{"compound": "AcPbBi2", "space_group": "P4/mmm", "method": "r2SCAN+rVV10", "net spin moment [μB per atom]": 0.00}
{"compound": "AgWO3", "space_group": "Pm-3m", "method": "r2SCAN", "net spin moment [μB per atom]": 0.00}
{"compound": "NaAuI2", "space_group": "R-3m, no. 166", "method": "HSE06", "net spin moment [μB per atom]": 0.00}
{"compound": "ReRuB2", "space_group": "Imm2, no. 44", "method": "r2SCAN", "net spin moment [μB per atom]": 0.00}